Within PBEsol, LaIr₂Sn₂ [I4/mmm] (fixed LaIr₂Ga₂ cell) is found to have a compression modulus of 263 GPa.
Mg₄Pt₃Zn [P4/mmm] was studied in PET-OMat-S (machine-learned potential), where its compression modulus equals 102 GPa.
Within PET-OMat-S (machine-learned potential), BaLi₄P₂ [R3̄m] is found to have a compression modulus of 39 GPa.
GaBPAs [R3m] was studied in PBEsol, where its compression modulus equals 103 GPa.
Within PET-OMat-S (machine-learned potential), NbCoNi₂Al₄ [P4/mmm] is found to have a compression modulus of 147 GPa.
Mg₂Cd₂ZnSe₅ [Imm2] was studied in PBEsol, where its compression modulus equals 53 GPa.
ordered ScAs₀.₇₅P₀.₂₅ [Pm3̄m] was studied in PET-OMat-S (machine-learned potential), where its compression modulus equals 85 GPa.
Within SevenNet-0 (machine-learned potential), Ba2Lu2S5 [Ima2] is found to have a compression modulus of 43 GPa.
K2Mg2SbBi [P4mm] was studied in HSE06, where its compression modulus equals 23 GPa.
CoMnF₆ [R3̄] was studied in CHGNet 0.3.0 (machine-learned potential), where its compression modulus equals 33 GPa.
B₃AlAs₄ [Amm2] was studied in PET-OMat-S (machine-learned potential), where its compression modulus equals 103 GPa.
CsAuO [I4/mmm] was studied in PBEsol, where its compression modulus equals 26 GPa.
In4GaSb4As [I-4m2] was studied in MACE-MPA-0 (machine-learned potential), where its compression modulus equals 45 GPa.
Mg6Te5Se [C2/m] was studied in HSE06, where its compression modulus equals 53 GPa.
Within LDA, Na2BrI [P4/mmm] is found to have a compression modulus of 23 GPa.
URhSn₅ [P4/mmm] was studied in PET-OMat-S (machine-learned potential), where its compression modulus equals 69 GPa.